Calculated properties

a-InGaZnO4, O atom (bonded to 2 In and 1 Ga; 3.87 Å from the defect) at an O vacancy (charge +2; the missing O was bonded to 3 In; nearest metals In at 2.1 Å, In at 2.2 Å, In at 2.2 Å, Zn at 3.0 Å and In at 3.2 Å) | HSE06 on r2SCAN geometries (remark: such values missed their lab check; a learned potential made the glass) | quadrupole coupling C_Q of ¹⁷O: 5.94 MHz
amorphous oxide with a metal composition of In:Ga:Zn = 1:2:1, O atom (bonded to 2 Ga and 1 Zn; to 3 Ga and 1 Zn without the defect; 3.81 Å from the defect) at an O vacancy holding two H (charge +2; as one H on metal and a hydroxyl; the missing O was bonded to 1 Ga and 3 Zn; nearest metals Zn at 1.8 Å, Zn at 1.9 Å, Zn at 2.1 Å, Ga at 2.4 Å and In at 3.4 Å) | DFT (r2SCAN) (remark: such values missed their lab check; a learned potential made the glass) | quadrupole coupling C_Q of ¹⁷O: -3.42 MHz | field-gradient asymmetry η: 0.78
amorphous In-Ga-Zn oxide (In:Ga:Zn = 1:1:2), O atom (bonded to 1 In and 3 Zn; 3.29 Å from the defect) at an O vacancy holding one H (charge -1; as H on metal; the missing O was bonded to 1 Ga and 2 Zn; nearest metals Ga at 1.8 Å, Zn at 2.0 Å, Zn at 2.6 Å, Zn at 3.2 Å and Zn at 3.7 Å) | HSE06 on r2SCAN geometries (remark: such values missed their lab check; a learned potential made the glass; it may ionize in a larger cell; metals trap two of the electrons, and in HSE06 such forms are almost never as stable as charge +1; includes a lasting rearrangement of the glass) | quadrupole coupling C_Q of ¹⁷O: 1.92 MHz
amorphous oxide with a metal composition of In:Ga:Zn = 4:1:1, O atom (bonded to 4 In; 3.52 Å from the defect) at an O vacancy (charge +2; the missing O was bonded to 3 In and 1 Zn; nearest metals In at 2.4 Å, In at 2.6 Å, Zn at 2.6 Å, In at 2.7 Å and In at 3.3 Å) | LAK on r2SCAN geometries (remark: such values missed their lab check; a learned potential made the glass) | quadrupole coupling C_Q of ¹⁷O: -2.22 MHz
amorphous Ga2O3, O atom (bonded to 4 Ga; 2.96 Å from the defect) at an O vacancy holding one H (charge +1; as H on metal; the missing O was bonded to 3 Ga; nearest metals Ga at 1.9 Å, Ga at 2.2 Å, Ga at 2.3 Å, Ga at 3.3 Å and Ga at 3.7 Å) | HSE06 on r2SCAN geometries (remark: such values missed their lab check; a learned potential made the glass) | quadrupole coupling C_Q of ¹⁷O: 2.46 MHz
amorphous oxide with a metal composition of In:Ga:Zn = 2:1:1, O atom (bonded to 2 In and 2 Zn; 3.28 Å from the defect) at an O vacancy (charge +2; the missing O was bonded to 4 In; nearest metals In at 2.1 Å, In at 2.5 Å, In at 2.6 Å, In at 2.7 Å and Zn at 3.6 Å) | DFT (r2SCAN) (remark: such values missed their lab check; a learned potential made the glass) | quadrupole coupling C_Q of ¹⁷O: 2.37 MHz | field-gradient asymmetry η: 0.41
amorphous InZnO_x (In/Zn = 5/1), O atom (bonded to 4 In at 2.11 to 2.32 Å), pristine, quenched model 2 | HSE06 on r2SCAN geometries (remark: such values missed their lab check; a learned potential made the glass; the sign means little, as η is near 1) | quadrupole coupling C_Q of ¹⁷O: -1.66 MHz
amorphous InGaO_x (In/Ga = 1/1), O atom (bonded to 4 In; 2.92 Å from the defect) at an O vacancy (charge +2; the missing O was bonded to 1 In and 2 Ga; nearest metals Ga at 1.8 Å, In at 2.3 Å, Ga at 2.7 Å, Ga at 2.8 Å and In at 3.2 Å) | LAK on r2SCAN geometries (remark: such values missed their lab check; a learned potential made the glass; includes a lasting rearrangement of the glass) | quadrupole coupling C_Q of ¹⁷O: 1.81 MHz
amorphous oxide with a metal composition of In:Ga:Zn = 1:3:2, O atom (bonded to 1 In and 2 Ga; to 2 In and 2 Ga without the defect; 2.59 Å from the defect) at an O vacancy holding one H (charge -1; as H on metal; the missing O was bonded to 2 In, 1 Ga and 1 Zn; nearest metals In at 2.0 Å, In at 2.2 Å, Ga at 2.2 Å, Zn at 2.3 Å and Ga at 3.5 Å) | HSE06 on r2SCAN geometries (remark: such values missed their lab check; a learned potential made the glass; metals trap two of the electrons, and in HSE06 such forms are almost never as stable as charge +1) | quadrupole coupling C_Q of ¹⁷O: 5.95 MHz
amorphous GaZnO_x (Ga/Zn = 1/5), O atom (bonded to 4 Zn; 3.11 Å from the defect) at an O vacancy (charge 0; the missing O was bonded to 1 Ga and 2 Zn; nearest metals Ga at 1.6 Å, Zn at 1.6 Å, Zn at 1.7 Å, Zn at 3.2 Å and Ga at 3.3 Å) | DFT (r2SCAN) (remark: such values missed their lab check; a learned potential made the glass) | quadrupole coupling C_Q of ¹⁷O: 1.72 MHz | field-gradient asymmetry η: 0.16
amorphous oxide with a metal composition of In:Ga:Zn = 4:2:3, O atom (bonded to 2 In and 2 Zn; 2.78 Å from the defect) at an O vacancy holding one H (charge +1; as H on metal; the missing O was bonded to 3 In and 1 Zn; nearest metals In at 2.1 Å, In at 2.3 Å, Zn at 2.3 Å, In at 2.4 Å and Zn at 3.2 Å) | LAK on r2SCAN geometries (remark: such values missed their lab check; a learned potential made the glass) | quadrupole coupling C_Q of ¹⁷O: 2.43 MHz
amorphous In-Ga-Zn oxide (In:Ga:Zn = 3:1:2), O atom (bonded to 2 In and 1 Zn; to 3 In and 1 Zn without the defect; 3.02 Å from the defect) at interstitial H (charge -1; as a hydroxyl; nearest metals In at 2.6 Å, In at 2.6 Å, Ga at 2.7 Å, Zn at 2.8 Å and In at 3.1 Å) | HSE06 on r2SCAN geometries (remark: such values missed their lab check; a learned potential made the glass; it may ionize in a larger cell; metals trap two of the electrons, and in HSE06 such forms are almost never as stable as charge +1) | quadrupole coupling C_Q of ¹⁷O: 3.36 MHz
amorphous InGaO_x (In/Ga = 3/1), O atom (bonded to 2 In and 1 Ga; to 3 In and 1 Ga without the defect; 2.52 Å from the defect) at an O vacancy holding one H (charge -1; as H on metal; the missing O was bonded to 2 In and 1 Ga; nearest metals In at 2.0 Å, In at 2.0 Å, In at 3.4 Å, In at 3.4 Å and In at 3.5 Å) | HSE06 on r2SCAN geometries (remark: such values missed their lab check; a learned potential made the glass; metals trap two of the electrons, and in HSE06 such forms are almost never as stable as charge +1) | quadrupole coupling C_Q of ¹⁷O: 3.57 MHz
amorphous GaZnO_x (Ga/Zn = 2/1), O atom (bonded to 2 Ga and 1 Zn; 2.64 Å from the defect) at an O vacancy holding two H (charge 0; as two H on metals; the missing O was bonded to 3 Ga; nearest metals Ga at 1.9 Å, Ga at 2.0 Å, Ga at 2.4 Å, Ga at 3.3 Å and Ga at 3.4 Å) | LAK on r2SCAN geometries (remark: such values missed their lab check; a learned potential made the glass) | quadrupole coupling C_Q of ¹⁷O: 4.84 MHz
amorphous InZnO_x (In/Zn = 1/3), O atom (bonded to 1 In and 3 Zn at 1.95 to 2.09 Å), pristine, quenched model 3 | r2SCAN with semicore states (remark: such values missed their lab check; a learned potential made the glass) | quadrupole coupling C_Q of ¹⁷O: 1.92 MHz
amorphous oxide with a metal composition of In:Ga:Zn = 10:1:1, O atom (bonded to 3 In and 1 Zn at 1.92 to 2.19 Å), pristine, quenched model 4 | HSE06 on r2SCAN geometries (remark: such values missed their lab check; a learned potential made the glass; the sign means little, as η is near 1) | quadrupole coupling C_Q of ¹⁷O: 2.63 MHz
amorphous oxide with a metal composition of In:Ga:Zn = 2:2:1, O atom (bonded to 2 In, 1 Ga and 1 Zn at 1.93 to 2.24 Å), pristine, quenched model 6 | DFT (r2SCAN) (remark: such values missed their lab check; a learned potential made the glass) | quadrupole coupling C_Q of ¹⁷O: -2.84 MHz | field-gradient asymmetry η: 0.67